Calculated properties

We ran PBE0 on BaSrC4N4S4 (C2) (remark: doubtful: it includes the strain energy of another functional's geometry) and found that its alloy formation enthalpy from the C2/c parent compounds BaC$_2$N$_2$S$_2$ and SrC$_2$N$_2$S$_2$ is 1.455 meV per atom.